Simulation summary

1. trigonal barium zinc oxide (space group P3_121), H interstitial defect (H_i): DD-RSH-CAM transition level ε(+/-) measured from the VBM 4.03 eV, transition level ε(+/-) measured down from the CBM 1.41 eV